Calculated properties

| Compound | Symmetry | Functional | Result |
|---|---|---|---|
| tetragonal In₄Ag₂Sc | #123 | DFT-r2SCAN | electrons per atom (filled shells, In 5p) 2.2; band centre from the Fermi level (filled shells, In 5p) -3.16 eV |
| monoclinic MoMnSr₂O₆ | #14 | r2SCAN+U | elastic constant (C11) 222 GPa; elastic constant (C12) 93.7 GPa; elastic constant (C13) 108 GPa; elastic constant (C22) 204 GPa; elastic constant (C23) 92.8 GPa; elastic constant (C33) 213 GPa |
| tetragonal Rh₄NiMo₃ | #139 | DFT-r2SCAN | unscreened plasma energy of free electrons 4.56 eV; least unscreened plasma energy over polarisations 3.09 eV; lowest plasmon 9.93 eV; plasmonic quality −ε1/ε2 at 633 nm 0.09; sunlight absorbed by an opaque piece 30 %; daylight through a 10 nm film 8 % |
| orthorhombic NH₄Al(CO₃)(OH)₂ | #62 | DFT-HSE06 | calculated band gap 7.39 eV |
| SrAu5 | F-43m | DFT-r2SCAN | interband ε2 (0.5 eV) 85; interband ε2 (0.75 eV) 26; interband ε2 (1 eV) 19; interband ε2 (1.25 eV) 20; interband ε2 (1.5 eV) 29; interband ε2 (2 eV) 17 |
| Cr12P7 | P-6 | DFT-r2SCAN | magnetic moment 0.03 μB per atom |
| Sr3Rh4Cu2 | C2/m | DFT-r2SCAN | nearest neighbours (Rh–Rh) 2.50 Å; nearest neighbours (Rh–Cu) 2.56 Å; nearest neighbours (Sr–Rh) 2.87 Å; nearest neighbours (Sr–Cu) 3.12 Å |
| tetragonal EuRbBr₃ | #140 | r2SCAN+rVV10 | band centre from the valence band top (filled shells, Br 4p) -4.69 eV |
| rhombohedral Mn₃CrP₆O₂₄ | #146 | DFT-HSE06 | calculated least direct gap 1.05 eV |
| monoclinic ScTaP₂O₁₂S | #9 | DFT-r2SCAN | distance to the next valence band 0.21 eV |
| monoclinic In₂Sr₂BaAs₄ | #12 | r2SCAN+rVV10 | formation energy -0.98 eV per atom |
| Au2GeSb | R-3m | DFT-r2SCAN | interband ε2 (0.5 eV) 112; interband ε2 (0.75 eV) 67; interband ε2 (1 eV) 35; interband ε2 (1.25 eV) 28; interband ε2 (1.5 eV) 27; interband ε2 (2 eV) 21 |
| monoclinic C₈H₈N₆NiS₂ | #14 | r2SCAN+rVV10 | energy above hull 195 meV/atom; cohesive energy 4.84 eV/atom; density 1.89 g/cm³ |
| hcp Al | #194 | DFT-r2SCAN | reflectance (450 nm) 94 %; reflectance (550 nm) 94 %; reflectance (633 nm) 93 %; reflectance (650 nm) 93 % |
| orthorhombic SnAlCuSe₄ | #74 | DFT-r2SCAN | electron density of states mass 0.20 m_e; effective density of conduction states at 300 K 2.2e+18 per cm³; distance to the next conduction band 0.04 eV; hole mass 0.67 m_e; hole density of states mass 4.2 m_e; effective density of valence states at 300 K 2.2e+20 per cm³ |
| monoclinic Na₂Cr₂O₇·2H₂O | #4 | DFT-r2SCAN | calculated band gap 3.07 eV |
| monoclinic Ga₉Co₃Sc₂ | #15 | DFT-r2SCAN | states at the Fermi level per eV per atom of its element (Sc 3d) 0.62; states at the Fermi level per eV per atom of its element (Co 3d) 0.72; states at the Fermi level per eV per atom of its element (Ga 4s) 0.028; states at the Fermi level per eV per atom of its element (Ga 4p) 0.18 |
| tetragonal Sn₂AgPdBa | #129 | DFT-r2SCAN | elastic constant (C11) 110 GPa; elastic constant (C12) 28.5 GPa; elastic constant (C13) 55.0 GPa; elastic constant (C33) 95.9 GPa; elastic constant (C44) 25.6 GPa; elastic constant (C66) 19.4 GPa |
| tetragonal RuNiP | #129 | DFT-r2SCAN | interband ε2 (3 eV) 14; interband ε2 (5 eV) 11 |
| monoclinic CoRbC₄O₄ | #15 | DFT-r2SCAN | mean Bader charge (Rb) 0.91 e; mean Bader charge (Co) 0.58 e; mean Bader charge (C) 0.88 e; mean Bader charge (O) -1.25 e |
| trigonal GaPdCsF₆ | #149 | DFT-r2SCAN | nearest neighbours (Ga–F) 1.90 Å; nearest neighbours (Pd–F) 2.19 Å; nearest neighbours (Cs–F) 2.98 Å |
| hexagonal Al₃AuMg₃Si₂ | #189 | DFT-r2SCAN | interband ε2 (0.5 eV) 11; interband ε2 (0.75 eV) 7.2; interband ε2 (1 eV) 7.5; interband ε2 (1.25 eV) 29; interband ε2 (1.5 eV) 30; interband ε2 (2 eV) 41 |
| tetragonal AlAu₂Pd₅ | #139 | DFT-r2SCAN | colour CIELAB (L*) 84; colour CIELAB (a*) 0.00; colour CIELAB (b*) 5; colour CIELAB (C*) 5 |
| monoclinic NbPbF₇ | #11 | r2SCAN shifted to the HSE06 gap | refractive index at 589 nm (along b) 1.75; refractive index at 589 nm (along a) 1.75; refractive index at 589 nm (perpendicular to the ab plane) 1.76 |